Ag2Na4O3Rb2S (Pm) by r2SCAN (remark: doubtful: the cell and its end members may not have kept one structure) => RbNa2AgO2–RbNa2AgS2 mixing energy (Pnnm endmembers as reference) 17.63 meV/atom
AgNa2ORbS (Pmn21) by r2SCAN+D3(BJ) (remark: doubtful: it includes the strain energy of another functional's geometry) => RbNa2AgO2–RbNa2AgS2 mixing energy (Pnnm endmembers as reference) 25.54 meV/atom